Calculated properties

DFT-PBEsol predicts that MoO6W (Amm2, no. 38) (biaxially strained by +2% in the (001) plane, cell otherwise fixed) has a calculated Eg^dir of 1.359 eV.
PBE0@PBE gives Ge2SiN4 (R3m) (+0.75% biaxial strain in the (0001) plane) a calculated Eg^dir of 3.738 eV.
GW (G0W0@PBE) gives rock-salt FNa (Fm-3m, no. 225) a calculated Eg^dir of 10.28 eV. In the lab, it shows a band gap of 11.6 eV (NaCl structure).
HSE06@PBE predicts that Cd2S3Zn (I-4m2, no. 119) (+3% strain applied along the [100] axis) has a calculated Eg^dir of 2.197 eV.